* tetragonal Fe2B (I4/mcm), single tellurium impurity atom: DFT-r2SCAN (remark: it replaces Fe) dissolution enthalpy under solute-saturated conditions 4.58 eV, volume difference relative to the pure host 8.2 Å³ per solute atom
* Cs3AlAs2 (P2_1/c), (001) surface, terminated by Cs over Cs and As, from the bulk band edges: r²SCAN+rVV10 conduction band minimum below the vacuum level 0.87 eV
* β-Ga2O3 (C2/m), Be on the Ga site paired with an O vacancy defect: PBE0 (+/-) transition level above the valence band 3.95 eV
* Ba2InIrO6 (C2/m), (001) surface, terminated by a half layer of In over O: DFT-r2SCAN In surface-atom displacement along the outward normal, referenced to the slab center 0.17 Å
* Ba3SrIrO6 (R-3c), (02-21) surface, terminated by O over O, BaSrO (out of BaSrO2) and O, from the bulk band edges: DFT-HSE06 conduction band minimum below the vacuum level 2.30 eV
* Cd2Ge2As3P (C2), (110) surface, terminated by a half layer of As over Cd, from the bulk band edges: r²SCAN+rVV10 IP 4.51 eV
* Hf3N4 (C2/m), N interstitial: DFT-HSE06 (remark: further charges may be stable) (3+/2+) triple donor level above the valence band 0.53 eV, (3+/2+) triple donor level below the conduction band 1.36 eV, (2+/+) double donor level above the valence band 0.89 eV, (2+/+) double donor level below the conduction band 0.99 eV, (+/0) donor level above the valence band 0.96 eV, (+/0) donor level below the conduction band 0.93 eV
* ScTa0.5Nb0.5O4 (P2/c), disordered solid solution: DFT-HSE06 energy gap to the conduction band edge at the zone-boundary point k = (0.5, 0, 0) 5.63 eV, separation between the VBM and the conduction-band edge close to wave vector (0.49, 0.31, 0.03) 5.64 eV
* Ag2MgSiSe3S (Cm), F on S's site, in the growth that favours it most: r²SCAN with HSE06 band edges defect formation energy at mid-gap 1.70 eV
* Sr3AlP3 (Cmce), Al vacancy defect, at the chemical potential limit most favorable to the defect: r²SCAN+rVV10 with HSE06 band edges (remark: further charges may be stable) formation energy (charge -3, Fermi level at VBM) 4.64 eV
* Ba2CoRhGa6 (R-3m), (0001) surface, terminated by Rh over Ba: DFT-r2SCAN work function Φ 2.77 eV
* Tl3SbS3 (R3m), self-trapped hole (STH): r²SCAN+rVV10 (remark: no self-trapped carrier was found) trapping energy E_trap 0.00 eV
* Fe3Co (I4/mmm), (100) surface, ending in Fe3Co over Fe3Co: DFT-r2SCAN work function Φ 4.89 eV
* InGa2Te3 (C2/m), Br on the Te site, 4i site, fractional coordinates 0.47, 0, 0.68, growth regime where this defect forms most readily: r²SCAN+rVV10 with HSE06 band edges defect formation energy at mid-gap 0.75 eV
* cubic Sc2O3 (Ia-3), vacancy of O next to a vacancy of Sc: DFT-HSE06 (remark: shallow levels aren't counted) most negative thermodynamically stable charge state -3 e
* La8SnBi5 (I-4), (001) surface, terminated by 2 La over 2 Bi and, on the other side, terminated by Sn over 2 La: r²SCAN+rVV10 average surface energy of the two slab faces 0.97 J m-2, mean surface stress (fxx + fyy)/2 (tension positive) 0.3 N/m